Simulation summary

Formula & System & Functional & Remark & Result \\
\hline
monoclinic (P21/c) ZrO2 with Sc on 6.25% of the cation sites and compensating vacancies on 1.56% of the O sites & clamped to the polar phase's (111) plane at +3% biaxial strain, in its own lowest orientation, one quasi-random Zr30Sc2O63 cell & DFT (LDA) & not checked against measurements & computed band gap (counting any defect levels) 3.39 eV \\
(Zn, Sn)-codoped w-AlN with Zn on 25% and Sn on 25% of cation sites & no applied stress, one SQS realization with cell contents Al$_{24}$Zn$_{12}$Sn$_{12}$N$_{48}$ & r²SCAN+rVV10 & the same calculation in HSE06 missed its lab check & computed band gap (counting any defect levels) 0.91 eV \\
La,Gd-codoped m-Hf$_{0.5}$Zr$_{0.5}$O$_2$ (P21/c), 3.12% La and 3.12% Gd per cation site, compensating V_O on 1.56% of O sites & no applied stress, one SQS realization with cell contents Hf$_{15}$Zr$_{15}$LaGdO$_{63}$ & DFT (LDA) & not checked against measurements; 4f levels left out & computed band gap (counting any defect levels) 3.48 eV \\
TiO$_2$:La,Li (rutile, 2 La_Ti + 2 Li_i in 8 f.u.) & lowest arrangement found, stress-free, space group Ima2 & HSE06 on r²SCAN+rVV10 geometries & not checked against measurements & computed band gap 4.32 eV \\
a 7-layer stack of WS2 in AbA BcB CaC AbA BcB CaC AbA stacking & sites lettered from the bottom, anions in capitals & HSE06 on r²SCAN+rVV10 geometries & not checked against measurements & computed band gap 1.51 eV \\
stack of α-In2Se3 (fourfold side down), α-In2Se3 (fourfold side up) and α-In2Se3 (fourfold side down) (bottom to top) in AbBcA CaBbC AbBcA stacking & stacking written from the bottom layer up, anion sites capitalized & DFT (LDA) & not checked against measurements & computed band gap 0.34 eV \\
layered hexagonal phase of AlN containing zinc at 16.7% and tantalum at 8.33% of the cation sites, constrained to stay flat & no applied stress, one SQS realization with cell contents Al$_{36}$Zn$_8$Ta$_4$N$_{48}$ & DFT (LDA) & the same calculation in HSE06 missed its lab check & computed band gap (counting any defect levels) 0.55 eV \\
Pca2₁ HfO$_2$ with 6.25% Cd on cation sites, compensated by vacancies on 3.12% of O sites & no applied stress, one SQS realization with cell contents Hf$_{30}$Cd$_2$O$_{62}$ & HSE06 on r²SCAN+rVV10 geometries & not checked against measurements & computed band gap (counting any defect levels) 4.63 eV \\